monoclinic K4AgAuSb2 (space group No. 12), neutral Sb_Au, supercell size: 32 atoms, reference: pure elements; MACE-MPA-0 (machine-learned potential); formation enthalpy: 0.90 eV
orthorhombic PdSe2, neutral Pd_Se, Pd-rich case, periodic cell with 24 atoms; optB88-vdW (remark: doubtful: it includes the strain energy of another functional's geometry); formation enthalpy: 0.50 eV
cubic TiNbCo4 (space group No. 216), neutral V_Ti, supercell size: 24 atoms, reference: pure elements; DFT (PBE) (remark: doubtful: it includes the strain energy of another functional's geometry); formation enthalpy: 2.37 eV
tetragonal PtNiSi2 (space group No. 99), neutral V_Si (next to 2 Ni, 4 Pt and 4 Si), supercell size: 32 atoms, reference: pure elements; MACE-MPA-0 (machine-learned potential); formation enthalpy: 0.91 eV
2H-MoTe2 (space group P63/mmc), neutral H interstitial, 24-atom cell, Te-rich; r2SCAN meta-GGA (remark: doubtful: it includes the strain energy of another functional's geometry); formation enthalpy: 0.80 eV
HfZr4C2N3 (space group Cm), neutral Zr vacancy (site 1 of 4), 30-atom cell, from the pure elements; rev-vdW-DF2 (remark: doubtful: it includes the strain energy of another functional's geometry); formation enthalpy: 5.71 eV
monoclinic In3Ga2AlN6 (space group No. 8), neutral Ga_In (site 1 of 3), supercell size: 36 atoms, reference: pure elements; DFT-LDA (remark: doubtful: it includes the strain energy of another functional's geometry); formation enthalpy: -1.24 eV
orthorhombic Mo3GeSi5 (space group No. 42), neutral V_Mo (next to 1 Ge and 9 Si), supercell size: 27 atoms, reference: pure elements; MACE-MPA-0 (machine-learned potential); formation enthalpy: 3.12 eV
orthorhombic SrSnO3 (space group No. 74), neutral V_Sr, supercell size: 30 atoms, reference: pure elements; SevenNet-0 (machine-learned potential); formation enthalpy: 8.40 eV
cubic ordered BeTe0.25Se0.75 (space group No. 215), neutral Se_i, supercell size: 32 atoms, reference: pure elements; PET-OMat-S (machine-learned potential); formation enthalpy: 2.67 eV
cubic CoGe, neutral V_Ge, Co-rich case, periodic cell with 32 atoms; DFT (PBEsol) (remark: doubtful: it includes the strain energy of another functional's geometry); formation enthalpy: 1.67 eV
SnPt2S3Se3, neutral S vacancy (site 3 of 3) in a sheet, 27-atom cell, from the pure elements; r2SCAN meta-GGA; formation enthalpy: 2.32 eV